## Sr<sub>2</sub>MoO<sub>5</sub> (space group I4mm)
DFT (r2SCAN) results
ΔH<sub>f</sub>: -2.71 eV per atom